First-principles data

hexagonal TiTa2 (space group P6_3/mmc) was studied in PET-OMat-S (machine-learned potential), where its volume per atom equals 19 Å³/atom.